First-principles data

crystal & space group & case & method & remark & result \\
\hline
Si0.5Ge0.5(100), with OH on each dimer's Si and H on its Ge, on alternate sides of the row & - & etch step (*Ge)(*GeH)(*Si)Si(OH) + HF(g) + H2O(g) → (*Ge)(*GeH)SiF(OH) + *SiH + H2O(g) (HF breaking the Si-Si back bond, with H2O as the proton's relay), at the Si that starts bonded to O at 1.66, Si at 2.36, Ge at 2.40 and Ge at 2.47 Å, whose 2.36 Å bond breaks, 1.22 nm² cell & r²SCAN+rVV10 & its k-points omit Γ, so the gap may be too wide; one random arrangement of the alloy & vacuum-aligned HOMO level of the starting slab -4.73 eV; energy of the lowest unoccupied state of the initial slab, referenced to vacuum -3.24 eV \\
clean (100) surface of TiN & - & reaction [CHO2]* + MoO2Cl2 → Cl* + [CHO2]MoO2Cl* at a full inhibitor layer of HCOOH (bound by HCOOH → CHO2* + ½ H2; 5.6 per nm²), 1.78 nm² cell, gas at 10 Pa & transition-state theory on rev-vdW-DF2//r²SCAN+rVV10 & not checked against measurements; from a constrained structure, not a true saddle; the constraint may raise the top; with estimated vibrations & Arrhenius activation energy at 400 °C, relative to the adsorbed state 0.92 eV; log10 of the surface reaction rate constant relative to the adsorbed state, k in s⁻¹, T = 400 °C 3.6; log10 of the forward rate per site in s⁻¹ at 400 °C, ignoring the reverse reaction -6.2 \\
silanol-terminated SiO2 (α-cristobalite, (101) face) with 4.9 single ≡Si–OH sites per nm² & - & C atom (bonded to 3 H and C; one of 6 alike) of intact adsorbed La(iPrCp)3, coverage 0.61 per nm² & HSE06 ΔSCF on r²SCAN+rVV10 geometries & not checked against measurements & core-level C 1s binding-energy shift (relative to C bonded to 3 H and C in gaseous La(iPrCp)3, 1.52 Å from its heavy neighbour) -0.44 eV \\
amorphous Ga-Zn oxide (Ga:Zn = 2:1) & - & Zn atom (bonded to 4 O; 3.58 Å from the defect) at an O vacancy holding one H (charge -1; as H on metal; the missing O was bonded to 2 Ga and 1 Zn; nearest metals Ga at 1.3 Å, Ga at 2.0 Å, Zn at 2.1 Å, Ga at 3.1 Å and Ga at 3.3 Å) & LAK on r²SCAN geometries & such values missed their lab check; a learned potential made the glass; metals trap two of the electrons, and in HSE06 such forms are almost never as stable as charge +1 & ⁶⁷Zn quadrupole coupling C_Q (eQV_zz/h) 17.4 MHz \\
interstitial F in amorphous InGaZnO4 (cooled at 3 K/ps) & - & at a site where it rests at charge -1 as a fluoride ion, with F bonded to In at 2.17 Å, In at 2.23 Å, Zn at 2.47 Å, Fermi level at the conduction band minimum, against ½F2 & DD-PBE0 & a learned potential made the glass; not checked against measurements; one site in one model & charged-state formation energy (q = -1) -3.36 eV \\
Yb-doped polar orthorhombic ZrO2 (Pca2₁) with Yb on 6.25% of cation sites and charge-compensating vacancies on 1.56% of O sites & - & stress-free, one quasi-random Zr30Yb2O63 cell & HSE & - & εr^S (static, mean) 24.8; εaa(0) at fixed strain, a being the long axis 20.8; clamped static relative permittivity along b 26.1; static relative permittivity εr along the polar c-axis at constant strain 27.5 \\
a free-standing (100) film of 4 cation layers cut from polar orthorhombic (Pca21) HfO2 & - & polar axis c, in-plane lattice relaxed, with areas as cut, bare & r²SCAN+rVV10 & not checked against measurements; the film left that phase as it relaxed, and what it became depends on the search & surface excess energy per unit area relative to the parent crystal, averaged over both sides 1.422 J/m²; relative energy with the bulk monoclinic (P21/c) phase set to zero 605.5 meV per cation; unsigned vacuum potential jump ΔV_vac between opposite faces 0.00 eV \\
bare ruthenium(0001) & - & reaction C3H7O* → C3H6O + H* at a full inhibitor layer of isopropanol (bound by iPrOH → C3H7O* + ½ H2; 3.8 per nm²), 1.57 nm² cell & r²SCAN+rVV10 & - & C–H separation at the saddle point for the bond that breaks 1.79 Å; smallest of the 3 scissile oxygen–ruthenium bond distances at the transition state 2.14 Å; longest oxygen–ruthenium distance in the transition state among the 3 such bonds broken in the reaction 3.33 Å; lower bound on the imaginary frequency of the transition state 470 cm⁻¹; zero-point vibrational energy correction to the reaction barrier -0.21 eV \\
clean (110) surface of molybdenum & - & O atom (bonded to C and Si, and to Mo of the surface) of intact adsorbed SiMe3(OEt), coverage 0.89 per nm² & r²SCAN ΔSCF on r²SCAN+rVV10 geometries & its lab check passed, but had no case like this & Fermi-referenced O 1s XPS binding energy calibrated to a single measured peak 532.89 eV \\
RuCpEt(CO)2 adsorbed on amorphous Si2N2O with 1.7 NH2, 3.4 OH and 3.4 NH per nm² & - & coverage 0.85 per nm², intact & r²SCAN+rVV10 & one small patch, and a learned potential made the glass; the surface is metastable, as it has a lower form & net Bader charge of the adsorbate 0.00 e; adsorption-induced change in vacuum level, ΔE_vac -0.63 eV \\
surface reaction cyclo[C(C)CCHCHCH](a) → CCHCHCHCC(a) on the Rh(111) facet & - & - & harmonic transition-state theory on rev-vdW-DF2 & this method missed its lab check on barriers & log₁₀ of the forward rate constant kf (s⁻¹) at 200 °C 6.2; log₁₀ of the forward rate constant kf (s⁻¹) at 300 °C 7.6; log₁₀ of the forward rate constant kf (s⁻¹) at 400 °C 8.5; decadic logarithm of the backward rate coefficient in s⁻¹ at 300 °C 3.6 \\
the gas-phase dissociative ionization e⁻ + AlMe2(NEtMe) → AlMe2 + NEtMe⁺ (rearranged) + 2 e⁻ & - & - & r²SCAN-D4//ωB97X-D3(BJ) & not checked against measurements & minimum energy thermochemically required for the reaction at 0 K 9.11 eV \\
layered hexagonal (held flat) AlN with Y on 16.7% of the cation sites & - & clamped to the wurtzite phase's (0001) plane at -2% biaxial strain, one quasi-random Al40Y8N48 cell & GGA-PBEsol & not checked against measurements & ΔE vs. wurtzite film 494.3 meV per formula unit \\
cubic Cu & Fm-3m, #225 & brittle cleavage along a (111) sheet of Ti solutes occupying Cu lattice sites, 4.52 Ti per nm² or 1 per 4 primitive cells of the plane, neutral cell, cut between atomic planes 2.06 Å apart & r²SCAN & - & cleavage stress σ at an opening of 0.25 Å (unrelaxed) 18.1 GPa; cleavage stress σ at an opening of 0.45 Å (unrelaxed) 21.9 GPa; cleavage stress σ at an opening of 0.51 Å (unrelaxed) 22.0 GPa; cleavage stress σ at an opening of 0.65 Å (unrelaxed) 21.4 GPa; cleavage stress σ at an opening of 0.9 Å (unrelaxed) 17.9 GPa; cleavage stress σ at an opening of 1.4 Å (unrelaxed) 10.7 GPa \\
adsorbed ruthenium cluster of 4 atoms on single-layer MoSe2 & - & unreacted with the surface & r²SCAN+rVV10 & this method missed its lab check; the flat form isn't level & energy of the heaped or upright form less the flat-lying form -0.95 eV \\
β-Si3N4 & P6_3/m, #176 & V_N-C_Si, charge -2, spin 1/2, on the N site with 3 Si at a mean 1.74 Å, about C1 symmetry & PBEsol on HSE06 geometries & - & total net spin on carbon atoms 0.62 electrons; total net spin on nitrogen atoms 0.23 electrons; total net spin on silicon atoms 0.15 electrons \\
the reaction Al(C2H5)2F* → Al(C2H5)2* + F* on Al-terminated Al3Ti(110) & - & - & RPBE//rev-vdW-DF2 & this method puts whole depositions too far uphill & ΔE of reaction with adsorbates at infinite separation 0.19 eV \\
LiTaO3 & R3c & LiNbO3-type structure, in shear on (01-12) along [0-111], other stresses relaxed & GGA-PBEsol & - & shear force per unit deformed area at 1.4% shear strain 1.15 GPa; shear force per unit deformed area at 3.5% shear strain 2.90 GPa; shear force per unit deformed area at 7% shear strain 5.90 GPa; shear force per unit deformed area at 10.5% shear strain 8.87 GPa; shear force per unit deformed area at 14% shear strain 11.6 GPa; shear force per unit deformed area at 17.5% shear strain 13.3 GPa \\
ZnO & P63mc & extrinsic stacking fault on (0001), repeated every 50 Å & HSE06 on r²SCAN geometries & may be wrong, to judge by measurements & calculated BGN 0.108 eV; valence band maximum relative to that of the perfect crystal 0.060 eV; conduction band minimum relative to that of the pristine bulk -0.048 eV \\
atomic O adsorbed on fluorinated monoclinic ZrO2(001), with 7.5 bridging F per nm² & - & coverage 0.93 per nm² & r²SCAN+rVV10 & not checked against measurements & adsorption energy (negative if bound) -2.09 eV; adsorption energy E_ads, with ½ E(O2) as the adsorbate reference 0.74 eV \\
a parallel bilayer of WS2 sliding from AbA BcB to AbA CaC stacking & - & at -1% biaxial strain, sites lettered from the bottom, anions in capitals & DFT-LDA & not checked against measurements & lattice const. (fixed to the 1L value at this strain) 3.100 Å; change in the electrostatic potential discontinuity, top-side minus bottom-side vacuum 150.2 mV; switchable 2D polarisation (half the magnitude of the change in vertical dipole per unit area) 0.665 pC/m; sliding energy barrier 16.85 meV per unit cell; energy barrier per unit area for interlayer sliding 2.025 meV/Å^2; peak interlayer shear stress τ_max 581 MPa \\
gas-phase dissociation TaF5(NCMe) → TaF4(NCMe) + F & - & NCMe: acetonitrile & r²SCAN-D4//ωB97X-D3(BJ) & not checked against measurements & dissociation energy at 0 K 6.30 eV \\
C & Fd-3m & Mo on C's site & DD-RSH-CAM & - & shortest Mo–C bond length, q = -1 1.84 Å; Mo off-site displacement, q = -1 0.00 Å \\
two-atom system of uncharged Ca and Sc in free space & - & lowest electronic state found, spin-unrestricted & scalar-relativistic ωB97M-V & unlike r2SCAN's & net unpaired electron count at an internuclear distance of 0.3 Å 1; net unpaired electron count at an internuclear distance of 1.8 Å 1; net unpaired electron count at an internuclear distance of 2 Å 1; net unpaired electron count at an internuclear distance of 2.6 Å 3; net unpaired electron count at an internuclear distance of 2.8 Å 3 \\